First-principles data

When α-Tl is calculated with r²SCAN, the formation energy is 0.00 eV per atom. We ran r²SCAN on La8RhGe5 in I-4 and found that its formation energy is -0.90 eV per atom. We ran r²SCAN on ordered NiGe0.125Si0.875 in P-1 and found that its formation energy is -0.44 eV per atom. We ran r²SCAN on Nb2Mo in I4/mmm and found that its formation energy is -0.10 eV per atom. When HfGa2-type TiAl2 is calculated with r²SCAN, the formation energy is -0.47 eV per atom. We ran r²SCAN on Cu2AlBSe4 in I-4 and found that its formation energy is -0.46 eV per atom. When FeSn2 in I4/mcm is calculated with r²SCAN, the formation energy is 0.12 eV per atom. We ran r²SCAN on orthorhombic CaHfO3 in Pnma and found that its formation energy is -3.65 eV per atom. In the lab, it shows a formation enthalpy of -433 kcal/mol (298 K). We ran r2SCAN+rVV10 on MgCrO4 in Cmcm and found that its formation energy is -2.31 eV per atom. When MgCrO4 (phase not stated) is measured, the formation enthalpy is -321.1 kcal/mol, or -2.321 eV/atom (298 K). When cubic pyrochlore Bi2Ti2O7 is calculated with r²SCAN, the formation energy is -2.38 eV per atom. We ran r²SCAN on Hf3Pd2In3 in P-62m and found that its formation energy is -0.51 eV per atom. We ran r²SCAN on PbRe2O6 in R-3m (nonmagnetic calculation) and found that its formation energy is -1.63 eV per atom. When Mo2CuAl5 in P4/mmm is calculated with r²SCAN, the formation energy is -0.31 eV per atom. We ran r²SCAN on ScZrN2 in R-3m and found that its formation energy is -2.10 eV per atom. We ran r²SCAN on La10Si8O3 in P6/mmm and found that its formation energy is -1.49 eV per atom. We ran r²SCAN on Cd4OS3 in P-43m and found that its formation energy is -0.85 eV per atom.